Relaxed structures from a DFT study of Ge at the Σ11 (113)[1-10] symmetric tilt grain boundary in bcc Mo

They can include metastable forms and reference structures, such as a clean host or a free molecule. Learned potentials proposed many of the starting structures, and made any amorphous part.

A periodic cell (GeMo167), relaxed in r2SCAN with the first 24 atoms held:
168
Lattice="6.6838 7.3892 0 -6.6838 7.3892 0 0 0 27.1508" pbc="T T T"
Mo -1.114 4.393 0.204
Mo 3.342 4.393 0.204
Mo -5.57 7.175 0.159
Mo -1.114 7.175 0.159
Mo 3.342 7.175 0.159
Mo 1.114 11.782 0.204
Mo -1.114 1.754 0.411
Mo -3.342 9.143 0.411
Mo 1.114 9.143 0.411
Mo -3.342 6.43 1.465
Mo 1.114 6.43 1.465
Mo 5.57 6.43 1.465
Mo -3.342 3.718 1.669
Mo 1.114 3.717 1.669
Mo -1.114 11.107 1.669
Mo -5.57 8.432 25.178
Mo -1.114 8.432 25.178
Mo 3.342 8.432 25.178
Mo 1.114 3.627 25.896
Mo -1.114 11.016 25.896
Mo 3.342 11.016 25.896
Mo -3.342 6.364 26.037
Mo 1.114 6.364 26.037
Mo 5.57 6.364 26.037
Mo -5.57 8.523 2.289
Mo -1.114 8.522 2.289
Mo 3.342 8.523 2.287
Mo -1.115 5.724 2.755
Mo 3.341 5.723 2.757
Mo 1.113 13.113 2.755
Mo -1.114 3.083 3.091
Mo -3.342 10.472 3.092
Mo 1.112 10.473 3.091
Mo -3.342 7.801 3.664
Mo 1.114 7.802 3.66
Mo 5.571 7.802 3.66
Mo -3.343 5.058 4.149
Mo 1.114 5.058 4.152
Mo -1.115 12.447 4.152
Mo 1.116 2.419 4.579
Mo -1.115 9.808 4.579
Mo 3.343 9.808 4.579
Mo -5.57 7.103 5.081
Mo -1.113 7.103 5.081
Mo 3.343 7.104 5.079
Mo -1.113 4.419 5.556
Mo 3.342 4.417 5.559
Mo 1.113 11.808 5.557
Mo -1.113 1.752 6.003
Mo -3.342 9.142 6.004
Mo 1.114 9.141 6.003
Mo -3.341 6.447 6.497
Mo 1.116 6.447 6.49
Mo 5.57 6.448 6.49
Mo -3.341 3.759 6.973
Mo 1.117 3.756 6.979
Mo -1.115 11.145 6.979
Mo -5.568 8.462 7.455
Mo -1.114 8.463 7.455
Mo 3.343 8.46 7.454
Mo -1.115 5.764 7.945
Mo 3.343 5.763 7.94
Mo 1.117 13.153 7.945
Mo -1.112 3.095 8.397
Mo -3.34 10.479 8.415
Mo 1.116 10.485 8.397
Mo -3.34 7.81 8.856
Mo 1.112 7.812 8.854
Mo 5.575 7.811 8.854
Mo -3.341 5.091 9.363
Mo 1.115 5.092 9.366
Mo -1.113 12.481 9.365
Mo 1.118 2.465 9.82
Mo -1.113 9.854 9.821
Mo 3.344 9.865 9.804
Mo -5.563 7.096 10.262
Mo -1.118 7.096 10.261
Mo 3.344 7.103 10.26
Mo -1.109 4.44 10.898
Mo 3.344 4.431 10.896
Mo 1.113 11.829 10.896
Mo -1.109 1.792 11.189
Mo -3.34 9.161 11.226
Mo 1.114 9.182 11.189
Mo -3.341 6.372 11.633
Mo 1.126 6.373 11.605
Mo 5.562 6.373 11.602
Mo -3.34 3.796 12.309
Mo 1.112 3.801 12.325
Mo -1.107 11.19 12.325
Mo -5.573 8.432 12.466
Mo -1.108 8.428 12.466
Mo 3.344 8.448 12.46
Mo 1.122 7.647 13.732
Mo 5.567 7.644 13.731
Ge -3.34 7.755 13.745
Mo -1.114 3.035 13.778
Mo -3.339 10.44 13.777
Mo 1.118 10.424 13.778
Mo -1.216 5.708 14.035
Mo 3.342 5.656 13.972
Mo 1.22 13.098 14.03
Mo -5.576 8.362 15.04
Mo -1.104 8.362 15.04
Mo 3.345 8.379 15.04
Mo 1.108 3.708 15.236
Mo -1.103 11.097 15.236
Mo 3.344 11.066 15.249
Mo -3.34 6.271 15.819
Mo 1.115 6.276 15.851
Mo 5.573 6.276 15.853
Mo -1.11 1.684 16.334
Mo -3.34 9.053 16.291
Mo 1.115 9.072 16.334
Mo -1.114 4.326 16.663
Mo 3.344 4.327 16.665
Mo 1.117 11.716 16.664
Mo -5.568 6.993 17.233
Mo -1.113 6.992 17.233
Mo 3.343 6.995 17.226
Mo 1.116 2.351 17.715
Mo -1.111 9.741 17.715
Mo 3.344 9.743 17.732
Mo 1.115 4.988 18.147
Mo -1.113 12.377 18.147
Mo -3.342 4.983 18.157
Mo -3.34 7.696 18.647
Mo 1.111 7.693 18.648
Mo 5.575 7.694 18.648
Mo -1.115 2.99 19.126
Mo -3.34 10.374 19.107
Mo 1.117 10.379 19.125
Mo -1.115 5.658 19.57
Mo 3.343 5.658 19.571
Mo 1.117 13.047 19.57
Mo 3.342 8.349 20.061
Mo -5.568 8.353 20.058
Mo -1.115 8.352 20.059
Mo 1.117 3.653 20.543
Mo -1.116 11.042 20.543
Mo 3.343 11.044 20.554
Mo -3.342 6.335 21.017
Mo 1.114 6.336 21.022
Mo 5.571 6.336 21.021
Mo -1.112 1.646 21.51
Mo -3.341 9.037 21.51
Mo 1.114 9.036 21.509
Mo -1.114 4.314 21.966
Mo 3.342 4.312 21.963
Mo 1.112 11.703 21.965
Mo -5.57 6.989 22.423
Mo -1.113 6.988 22.423
Mo 3.343 6.989 22.425
Mo 1.116 2.318 22.937
Mo -1.115 9.707 22.936
Mo 3.342 9.707 22.936
Mo -3.343 4.945 23.385
Mo 1.114 4.943 23.381
Mo -1.116 12.332 23.382
Mo -3.342 7.698 23.826
Mo 1.114 7.699 23.83
Mo 5.57 7.699 23.83
Mo -1.114 2.979 24.468
Mo -3.342 10.368 24.469
Mo 1.112 10.368 24.468
Mo -1.113 5.624 24.765
Mo 3.343 5.624 24.764
Mo 1.114 13.014 24.765

A periodic cell (GeMo167), relaxed in r2SCAN with the first 24 atoms held:
168
Lattice="6.6838 7.3892 0 -6.6838 7.3892 0 0 0 27.1508" pbc="T T T"
Mo -1.114 4.393 0.204
Mo 3.342 4.393 0.204
Mo -5.57 7.175 0.159
Mo -1.114 7.175 0.159
Mo 3.342 7.175 0.159
Mo 1.114 11.782 0.204
Mo -1.114 1.754 0.411
Mo -3.342 9.143 0.411
Mo 1.114 9.143 0.411
Mo -3.342 6.43 1.465
Mo 1.114 6.43 1.465
Mo 5.57 6.43 1.465
Mo -3.342 3.718 1.669
Mo 1.114 3.717 1.669
Mo -1.114 11.107 1.669
Mo -5.57 8.432 25.178
Mo -1.114 8.432 25.178
Mo 3.342 8.432 25.178
Mo 1.114 3.627 25.896
Mo -1.114 11.016 25.896
Mo 3.342 11.016 25.896
Mo -3.342 6.364 26.037
Mo 1.114 6.364 26.037
Mo 5.57 6.364 26.037
Mo -5.57 8.523 2.289
Mo -1.114 8.524 2.288
Mo 3.342 8.524 2.287
Mo -1.115 5.727 2.755
Mo 3.342 5.727 2.756
Mo 1.113 13.116 2.757
Mo -1.115 3.086 3.092
Mo -3.343 10.475 3.092
Mo 1.113 10.476 3.092
Mo -3.341 7.805 3.663
Mo 1.115 7.806 3.66
Mo 5.57 7.805 3.662
Mo -3.342 5.063 4.155
Mo 1.114 5.061 4.154
Mo -1.114 12.452 4.155
Mo 1.115 2.422 4.58
Mo -1.112 9.814 4.577
Mo 3.344 9.815 4.578
Mo -5.569 7.111 5.084
Mo -1.113 7.111 5.08
Mo 3.343 7.111 5.081
Mo -1.112 4.426 5.557
Mo 3.342 4.426 5.557
Mo 1.114 11.818 5.559
Mo -1.112 1.759 6.007
Mo -3.342 9.149 6.007
Mo 1.116 9.151 6.003
Mo -3.341 6.455 6.496
Mo 1.117 6.456 6.49
Mo 5.574 6.455 6.496
Mo -3.34 3.766 6.981
Mo 1.116 3.764 6.979
Mo -1.112 11.155 6.981
Mo -5.568 8.469 7.466
Mo -1.114 8.472 7.453
Mo 3.346 8.472 7.454
Mo -1.113 5.774 7.94
Mo 3.346 5.774 7.941
Mo 1.117 13.163 7.947
Mo -1.11 3.109 8.399
Mo -3.339 10.498 8.399
Mo 1.117 10.499 8.395
Mo 1.117 7.827 8.847
Mo -3.346 7.82 8.867
Mo 5.579 7.819 8.866
Mo -3.345 5.107 9.378
Mo 1.117 5.109 9.362
Mo -1.106 12.497 9.378
Mo 1.117 2.474 9.828
Mo -1.115 9.866 9.814
Mo 3.351 9.865 9.815
Mo -5.566 7.114 10.304
Mo -1.117 7.118 10.261
Mo 3.352 7.118 10.261
Mo -1.109 4.451 10.883
Mo 3.344 4.451 10.884
Mo 1.118 11.835 10.892
Mo -1.097 1.802 11.202
Mo -3.349 9.192 11.202
Mo 1.118 9.187 11.19
Mo -3.335 6.391 11.645
Mo 1.118 6.394 11.591
Mo 5.57 6.392 11.646
Mo -3.335 3.802 12.313
Mo 1.117 3.843 12.311
Mo -1.114 11.191 12.313
Mo -5.567 8.496 12.543
Mo -1.12 8.452 12.467
Mo 3.356 8.454 12.468
Mo 1.119 7.624 13.73
Mo -1.143 3.073 13.765
Mo -3.355 7.683 13.759
Mo 5.593 7.685 13.76
Mo 1.117 10.42 13.765
Mo -3.307 10.459 13.766
Mo -1.143 5.685 13.925
Mo 3.378 5.685 13.92
Mo 1.114 13.022 13.879
Mo -1.093 8.376 15.041
Mo 3.331 8.376 15.042
Ge -5.565 8.287 15.123
Mo 1.119 3.71 15.222
Mo -1.099 11.087 15.242
Mo 3.333 11.087 15.243
Mo 1.117 6.255 15.842
Mo -3.366 6.283 15.858
Mo 5.599 6.283 15.859
Mo -1.133 1.681 16.322
Mo -3.316 9.07 16.322
Mo 1.117 9.071 16.337
Mo -1.124 4.332 16.648
Mo 3.359 4.332 16.648
Mo 1.117 11.692 16.666
Mo -1.11 6.984 17.223
Mo 3.344 6.984 17.223
Mo -5.567 6.957 17.309
Mo 1.118 2.316 17.637
Mo -1.11 9.734 17.727
Mo 3.345 9.734 17.727
Mo 1.116 4.984 18.141
Mo -3.33 4.979 18.151
Mo -1.122 12.368 18.151
Mo 1.116 7.678 18.643
Mo -3.337 7.688 18.659
Mo 5.57 7.689 18.659
Mo -1.107 2.982 19.119
Mo -3.345 10.371 19.118
Mo 1.117 10.374 19.137
Mo -1.111 5.645 19.566
Mo 3.343 5.646 19.567
Mo 1.115 13.029 19.585
Mo -1.115 8.342 20.056
Mo 3.346 8.342 20.057
Mo -5.568 8.35 20.073
Mo 1.116 3.633 20.514
Mo -1.114 11.035 20.543
Mo 3.345 11.036 20.543
Mo -3.341 6.327 21.023
Mo 1.115 6.329 21.023
Mo 5.572 6.328 21.023
Mo -1.111 1.643 21.508
Mo -3.341 9.033 21.508
Mo 1.116 9.026 21.507
Mo -1.111 4.306 21.963
Mo 3.341 4.306 21.962
Mo 1.115 11.697 21.979
Mo -5.569 6.985 22.42
Mo -1.112 6.982 22.422
Mo 3.342 6.982 22.423
Mo 1.115 2.316 22.939
Mo -1.115 9.699 22.936
Mo 3.345 9.699 22.937
Mo -3.34 4.938 23.382
Mo 1.114 4.936 23.374
Mo -1.116 12.327 23.382
Mo -3.343 7.694 23.828
Mo 1.114 7.696 23.831
Mo 5.571 7.694 23.828
Mo -1.114 2.976 24.47
Mo -3.343 10.365 24.47
Mo 1.114 10.365 24.464
Mo -1.111 5.622 24.765
Mo 3.341 5.622 24.764
Mo 1.114 13.011 24.774

A periodic cell (GeMo167), relaxed in r2SCAN with the first 24 atoms held:
168
Lattice="6.6838 7.3892 0 -6.6838 7.3892 0 0 0 27.1508" pbc="T T T"
Mo -1.114 4.393 0.204
Mo 3.342 4.393 0.204
Mo -5.57 7.175 0.159
Mo -1.114 7.175 0.159
Mo 3.342 7.175 0.159
Mo 1.114 11.782 0.204
Mo -1.114 1.754 0.411
Mo -3.342 9.143 0.411
Mo 1.114 9.143 0.411
Mo -3.342 6.43 1.465
Mo 1.114 6.43 1.465
Mo 5.57 6.43 1.465
Mo -3.342 3.718 1.669
Mo 1.114 3.717 1.669
Mo -1.114 11.107 1.669
Mo -5.57 8.432 25.178
Mo -1.114 8.432 25.178
Mo 3.342 8.432 25.178
Mo 1.114 3.627 25.896
Mo -1.114 11.016 25.896
Mo 3.342 11.016 25.896
Mo -3.342 6.364 26.037
Mo 1.114 6.364 26.037
Mo 5.57 6.364 26.037
Mo -5.57 8.516 2.293
Mo -1.113 8.516 2.291
Mo 3.342 8.517 2.29
Mo 1.113 13.108 2.746
Mo -1.113 5.717 2.755
Mo 3.34 5.716 2.755
Mo -1.115 3.074 3.09
Mo -3.343 10.463 3.09
Mo 1.113 10.463 3.094
Mo -3.341 7.788 3.664
Mo 1.114 7.79 3.661
Mo 5.571 7.789 3.664
Mo -3.341 5.044 4.151
Mo 1.114 5.042 4.158
Mo -1.115 12.434 4.151
Mo 1.115 2.406 4.575
Mo -1.115 9.792 4.577
Mo 3.346 9.792 4.576
Mo -5.569 7.089 5.084
Mo -1.112 7.086 5.081
Mo 3.342 7.086 5.08
Mo 1.115 11.791 5.541
Mo -1.111 4.4 5.558
Mo 3.341 4.399 5.558
Mo -1.112 1.735 6.007
Mo -3.341 9.124 6.007
Mo 1.116 9.119 6.007
Mo -3.34 6.425 6.49
Mo 1.117 6.427 6.49
Mo 5.573 6.425 6.491
Mo -3.338 3.736 6.979
Mo 1.117 3.723 7.004
Mo -1.113 11.125 6.978
Mo -5.567 8.444 7.439
Mo -1.114 8.437 7.455
Mo 3.347 8.438 7.454
Mo -1.109 5.736 7.944
Mo 3.344 5.736 7.943
Mo 1.117 13.121 7.928
Mo -1.105 3.07 8.401
Mo -3.343 10.46 8.402
Mo 1.117 10.464 8.384
Mo -3.336 7.783 8.851
Mo 1.117 7.774 8.86
Mo 5.571 7.783 8.851
Mo -3.328 5.064 9.364
Mo 1.117 5.07 9.368
Mo -1.122 12.454 9.364
Mo -1.11 9.827 9.801
Mo 3.346 9.826 9.8
Mo 1.119 2.407 9.89
Mo -5.566 7.041 10.193
Mo -1.11 7.068 10.269
Mo 3.345 7.069 10.268
Mo -1.123 4.416 10.891
Mo 3.359 4.419 10.891
Mo 1.119 11.781 10.883
Mo -1.13 1.76 11.198
Mo -3.316 9.15 11.197
Mo 1.118 9.154 11.182
Mo -3.355 6.349 11.619
Mo 1.118 6.329 11.633
Mo 5.592 6.351 11.619
Mo -3.345 3.768 12.306
Mo 1.119 3.798 12.319
Mo -1.102 11.158 12.306
Ge -5.564 8.34 12.396
Mo -1.093 8.429 12.46
Mo 3.33 8.426 12.459
Mo 1.119 7.639 13.747
Mo -3.344 7.677 13.728
Mo 5.586 7.681 13.729
Mo -1.133 3.068 13.773
Mo 1.117 10.424 13.775
Mo -3.316 10.453 13.771
Mo -1.127 5.691 13.936
Mo 3.361 5.692 13.944
Mo 1.116 13.028 13.895
Mo -5.563 8.442 14.974
Mo -1.118 8.407 15.037
Mo 3.358 8.408 15.036
Mo -3.332 3.731 15.233
Mo 1.118 3.762 15.24
Mo -1.115 11.12 15.233
Mo -3.336 6.32 15.834
Mo 5.572 6.321 15.832
Mo 1.118 6.327 15.88
Mo -1.098 1.725 16.318
Mo -3.349 9.114 16.317
Mo 1.119 9.111 16.331
Mo 1.118 11.756 16.649
Mo -1.108 4.368 16.662
Mo 3.344 4.368 16.661
Mo -5.565 7.035 17.198
Mo -1.117 7.034 17.231
Mo 3.353 7.034 17.231
Mo 1.119 2.382 17.704
Mo -1.113 9.775 17.715
Mo 3.35 9.776 17.714
Mo -3.345 5.024 18.139
Mo 1.117 5.027 18.15
Mo -1.105 12.414 18.139
Mo -3.343 7.727 18.642
Mo 5.577 7.727 18.642
Mo 1.117 7.733 18.658
Mo -1.109 3.022 19.123
Mo -3.34 10.411 19.122
Mo 1.117 10.412 19.128
Mo -1.112 5.685 19.571
Mo 3.346 5.685 19.57
Mo 1.116 13.074 19.567
Mo -5.567 8.376 20.05
Mo -1.114 8.378 20.059
Mo 3.346 8.378 20.059
Mo 1.116 3.675 20.542
Mo -1.112 11.066 20.541
Mo 3.344 11.066 20.54
Mo -3.341 6.358 21.019
Mo 1.116 6.359 21.023
Mo 5.573 6.359 21.019
Mo -1.111 1.667 21.508
Mo -3.341 9.057 21.508
Mo 1.116 9.06 21.512
Mo -1.112 4.332 21.964
Mo 3.343 4.332 21.964
Mo 1.115 11.724 21.963
Mo -5.568 7.006 22.419
Mo -1.112 7.006 22.422
Mo 3.344 7.006 22.422
Mo 1.116 2.33 22.936
Mo -1.112 9.721 22.936
Mo 3.343 9.721 22.937
Mo -3.342 4.956 23.379
Mo 1.114 4.955 23.38
Mo -1.114 12.345 23.379
Mo -3.341 7.71 23.829
Mo 1.115 7.709 23.831
Mo 5.571 7.71 23.83
Mo -1.114 2.987 24.468
Mo -3.342 10.376 24.47
Mo 1.114 10.376 24.47
Mo -1.113 5.631 24.764
Mo 3.344 5.631 24.764
Mo 1.115 13.021 24.763

A periodic cell (GeMo167), relaxed in r2SCAN with the first 24 atoms held:
168
Lattice="6.6838 7.3892 0 -6.6838 7.3892 0 0 0 27.1508" pbc="T T T"
Mo -1.114 4.393 0.204
Mo 3.342 4.393 0.204
Mo -5.57 7.175 0.159
Mo -1.114 7.175 0.159
Mo 3.342 7.175 0.159
Mo 1.114 11.782 0.204
Mo -1.114 1.754 0.411
Mo -3.342 9.143 0.411
Mo 1.114 9.143 0.411
Mo -3.342 6.43 1.465
Mo 1.114 6.43 1.465
Mo 5.57 6.43 1.465
Mo -3.342 3.718 1.669
Mo 1.114 3.717 1.669
Mo -1.114 11.107 1.669
Mo -5.57 8.432 25.178
Mo -1.114 8.432 25.178
Mo 3.342 8.432 25.178
Mo 1.114 3.627 25.896
Mo -1.114 11.016 25.896
Mo 3.342 11.016 25.896
Mo -3.342 6.364 26.037
Mo 1.114 6.364 26.037
Mo 5.57 6.364 26.037
Mo -5.57 8.511 2.288
Mo -1.114 8.512 2.288
Mo 3.341 8.512 2.288
Mo -1.114 5.711 2.752
Mo 3.342 5.71 2.752
Mo 1.114 13.1 2.753
Mo -1.114 3.064 3.087
Mo -3.342 10.454 3.087
Mo 1.113 10.454 3.087
Mo -3.341 7.779 3.662
Mo 1.115 7.779 3.663
Mo 5.57 7.779 3.662
Mo -3.341 5.034 4.147
Mo 1.114 5.033 4.147
Mo -1.114 12.423 4.147
Mo 1.115 2.393 4.572
Mo -1.113 9.781 4.572
Mo 3.343 9.781 4.572
Mo -5.568 7.073 5.075
Mo -1.113 7.073 5.075
Mo 3.343 7.073 5.075
Mo -1.113 4.385 5.547
Mo 3.342 4.385 5.547
Mo 1.114 11.773 5.549
Mo -1.113 1.713 6.005
Mo -3.341 9.103 6.005
Mo 1.115 9.102 6.003
Mo -3.34 6.405 6.488
Mo 1.116 6.403 6.489
Mo 5.571 6.405 6.488
Mo -3.34 3.712 6.968
Mo 1.115 3.713 6.968
Mo -1.112 11.101 6.968
Mo -5.569 8.413 7.446
Mo -1.111 8.412 7.445
Mo 3.342 8.412 7.445
Mo -1.113 5.713 7.932
Mo 3.345 5.713 7.932
Mo 1.117 13.101 7.931
Mo -1.112 3.043 8.386
Mo -3.338 10.432 8.386
Mo 1.117 10.432 8.387
Mo -3.341 7.743 8.86
Mo 1.116 7.741 8.862
Mo 5.573 7.742 8.861
Mo -3.339 5.034 9.363
Mo 1.116 5.034 9.369
Mo -1.114 12.423 9.362
Mo 1.117 2.391 9.79
Mo -1.113 9.78 9.794
Mo 3.347 9.779 9.794
Mo -5.568 7.038 10.269
Mo -1.111 7.04 10.27
Mo 3.344 7.04 10.27
Mo 1.118 11.751 10.85
Mo -1.107 4.364 10.852
Mo 3.342 4.364 10.852
Mo -1.116 1.716 11.182
Mo -3.333 9.104 11.182
Mo 1.118 9.101 11.177
Mo -3.34 6.306 11.647
Mo 5.575 6.304 11.647
Mo 1.116 6.309 11.665
Mo -3.35 3.706 12.263
Mo 1.117 3.709 12.269
Mo -1.1 11.095 12.263
Mo -5.567 8.388 12.466
Mo -1.096 8.383 12.489
Mo 3.331 8.382 12.489
Mo -1.168 5.644 13.427
Mo 3.4 5.644 13.429
Mo 1.117 13.021 13.559
Mo -1.127 3.004 13.728
Mo -3.324 10.395 13.728
Mo 1.117 10.38 13.734
Mo -3.348 7.632 13.772
Mo 1.119 7.629 13.78
Mo 5.583 7.63 13.771
Mo -5.567 8.416 15.048
Mo -1.125 8.382 15.078
Mo 3.361 8.383 15.079
Mo -3.343 3.743 15.191
Mo 1.115 3.713 15.192
Mo -1.106 11.133 15.19
Mo -3.34 6.326 15.896
Ge 1.114 6.3 15.915
Mo 5.574 6.327 15.897
Mo -1.114 1.751 16.325
Mo -3.336 9.141 16.325
Mo 1.117 9.13 16.331
Mo -1.09 4.407 16.605
Mo 3.322 4.406 16.604
Mo 1.116 11.768 16.609
Mo -5.567 7.06 17.252
Mo -1.133 7.059 17.291
Mo 3.366 7.058 17.29
Mo 1.117 2.407 17.712
Mo -1.12 9.822 17.705
Mo 3.355 9.822 17.705
Mo -3.345 5.039 18.147
Mo -1.107 12.428 18.146
Mo 1.114 5.037 18.179
Mo 1.116 7.748 18.64
Mo -3.335 7.755 18.66
Mo 5.567 7.754 18.661
Mo -1.113 3.044 19.119
Mo -3.339 10.434 19.119
Mo 1.117 10.433 19.124
Mo -1.116 5.699 19.581
Mo 3.347 5.699 19.58
Mo 1.116 13.09 19.56
Mo -5.568 8.407 20.069
Mo -1.115 8.407 20.07
Mo 3.346 8.406 20.07
Mo 1.116 3.69 20.549
Mo -1.11 11.081 20.543
Mo 3.342 11.081 20.543
Mo -3.339 6.375 21.026
Mo 1.116 6.379 21.029
Mo 5.57 6.374 21.026
Mo -1.111 1.683 21.509
Mo -3.341 9.071 21.508
Mo 1.116 9.067 21.501
Mo -1.111 4.344 21.963
Mo 3.34 4.343 21.963
Mo 1.115 11.733 21.965
Mo -5.568 7.015 22.422
Mo -1.115 7.018 22.423
Mo 3.345 7.018 22.422
Mo 1.115 2.343 22.948
Mo -1.112 9.732 22.94
Mo 3.343 9.732 22.941
Mo -3.343 4.964 23.381
Mo 1.114 4.966 23.377
Mo -1.113 12.353 23.38
Mo -3.341 7.718 23.836
Mo 1.114 7.72 23.835
Mo 5.569 7.718 23.836
Mo -1.114 2.994 24.464
Mo -3.343 10.384 24.464
Mo 1.114 10.382 24.467
Mo -1.112 5.635 24.765
Mo 3.343 5.634 24.765
Mo 1.114 13.023 24.766

A periodic cell (GeMo167), relaxed in r2SCAN with the first 24 atoms held:
168
Lattice="6.6838 7.3892 0 -6.6838 7.3892 0 0 0 27.1508" pbc="T T T"
Mo -1.114 4.393 0.204
Mo 3.342 4.393 0.204
Mo -5.57 7.175 0.159
Mo -1.114 7.175 0.159
Mo 3.342 7.175 0.159
Mo 1.114 11.782 0.204
Mo -1.114 1.754 0.411
Mo -3.342 9.143 0.411
Mo 1.114 9.143 0.411
Mo -3.342 6.43 1.465
Mo 1.114 6.43 1.465
Mo 5.57 6.43 1.465
Mo -3.342 3.718 1.669
Mo 1.114 3.717 1.669
Mo -1.114 11.107 1.669
Mo -5.57 8.432 25.178
Mo -1.114 8.432 25.178
Mo 3.342 8.432 25.178
Mo 1.114 3.627 25.896
Mo -1.114 11.016 25.896
Mo 3.342 11.016 25.896
Mo -3.342 6.364 26.037
Mo 1.114 6.364 26.037
Mo 5.57 6.364 26.037
Mo -5.57 8.522 2.288
Mo -1.113 8.524 2.286
Mo 3.341 8.524 2.286
Mo -1.114 5.726 2.753
Mo 3.341 5.725 2.753
Mo 1.113 13.115 2.753
Mo -1.115 3.084 3.095
Mo -3.344 10.473 3.095
Mo 1.113 10.473 3.093
Mo -3.341 7.803 3.657
Mo 1.114 7.806 3.658
Mo 5.569 7.804 3.657
Mo -3.344 5.06 4.151
Mo 1.113 5.062 4.153
Mo -1.113 12.45 4.151
Mo 1.115 2.422 4.566
Mo -1.112 9.813 4.573
Mo 3.342 9.812 4.573
Mo -5.569 7.105 5.078
Mo -1.115 7.108 5.077
Mo 3.344 7.109 5.077
Mo -1.111 4.422 5.554
Mo 3.34 4.421 5.554
Mo 1.115 11.812 5.553
Mo -1.113 1.755 6.008
Mo -3.342 9.144 6.008
Mo 1.114 9.14 6.015
Mo -3.338 6.452 6.488
Mo 1.116 6.457 6.484
Mo 5.57 6.451 6.487
Mo -3.343 3.76 6.975
Mo 1.115 3.758 6.968
Mo -1.111 11.15 6.975
Mo -5.569 8.477 7.441
Mo -1.116 8.478 7.44
Mo 3.347 8.477 7.439
Mo -1.115 5.766 7.926
Mo 3.346 5.766 7.926
Mo 1.116 13.157 7.947
Mo -1.112 3.107 8.401
Mo -3.339 10.497 8.401
Mo 1.117 10.496 8.394
Mo -3.335 7.816 8.854
Mo 1.116 7.809 8.87
Mo 5.567 7.816 8.853
Mo 1.115 5.093 9.332
Mo -3.344 5.096 9.364
Mo -1.108 12.484 9.365
Mo 1.117 2.461 9.808
Mo -1.12 9.876 9.814
Mo 3.354 9.876 9.814
Mo -1.132 7.113 10.213
Mo 3.365 7.112 10.212
Mo -5.567 7.113 10.25
Mo -1.088 4.453 10.911
Mo 3.321 4.453 10.911
Mo 1.118 11.814 10.909
Mo -1.114 1.794 11.191
Mo -3.335 9.184 11.191
Mo 1.118 9.173 11.184
Ge 1.118 6.34 11.586
Mo -3.339 6.365 11.606
Mo 5.573 6.365 11.606
Mo 1.116 3.749 12.326
Mo -3.344 3.778 12.327
Mo -1.106 11.167 12.327
Mo -1.125 8.408 12.435
Mo 3.357 8.407 12.435
Mo -5.568 8.442 12.466
Mo -3.345 7.631 13.732
Mo 1.118 7.627 13.729
Mo 5.58 7.63 13.732
Mo -1.13 2.999 13.788
Mo -3.322 10.388 13.788
Mo 1.116 10.376 13.784
Mo 1.116 13.019 14.005
Mo -1.173 5.633 14.11
Mo 3.404 5.63 14.107
Mo -5.566 8.349 15.047
Mo -1.094 8.346 15.025
Mo 3.33 8.345 15.025
Mo 1.117 3.669 15.245
Mo -1.1 11.054 15.253
Mo 3.334 11.054 15.253
Mo 1.117 6.264 15.836
Mo -3.339 6.262 15.853
Mo 5.573 6.262 15.854
Mo -1.116 1.668 16.333
Mo -3.334 9.057 16.333
Mo 1.118 9.054 16.341
Mo -1.107 4.313 16.667
Mo 3.341 4.313 16.667
Mo 1.117 11.7 16.671
Mo -5.567 6.984 17.239
Mo -1.11 6.987 17.239
Mo 3.343 6.986 17.239
Mo 1.118 2.335 17.727
Mo -1.112 9.723 17.724
Mo 3.347 9.723 17.724
Mo 1.115 4.978 18.146
Mo -3.339 4.978 18.151
Mo -1.114 12.366 18.151
Mo -3.341 7.68 18.654
Mo 1.116 7.678 18.651
Mo 5.574 7.68 18.653
Mo -1.113 2.98 19.132
Mo -3.339 10.369 19.132
Mo 1.117 10.369 19.132
Mo -1.113 5.645 19.578
Mo 3.345 5.645 19.578
Mo 1.116 13.034 19.579
Mo -5.569 8.343 20.066
Mo -1.111 8.342 20.067
Mo 3.342 8.342 20.067
Mo 1.116 3.643 20.549
Mo -1.112 11.032 20.55
Mo 3.343 11.032 20.55
Mo -3.34 6.328 21.026
Mo 1.115 6.327 21.026
Mo 5.571 6.327 21.026
Mo -1.112 1.64 21.511
Mo -3.339 9.03 21.512
Mo 1.116 9.029 21.513
Mo -1.113 4.308 21.971
Mo 3.342 4.308 21.971
Mo 1.115 11.696 21.97
Mo -5.568 6.984 22.428
Mo -1.113 6.983 22.427
Mo 3.343 6.984 22.427
Mo 1.116 2.315 22.939
Mo -1.113 9.703 22.94
Mo 3.343 9.703 22.94
Mo -3.341 4.939 23.384
Mo 1.114 4.939 23.384
Mo -1.114 12.329 23.384
Mo -3.341 7.696 23.831
Mo 1.115 7.696 23.831
Mo 5.57 7.696 23.831
Mo -1.114 2.976 24.471
Mo -3.342 10.365 24.471
Mo 1.114 10.365 24.472
Mo -1.113 5.622 24.767
Mo 3.343 5.622 24.767
Mo 1.115 13.011 24.766
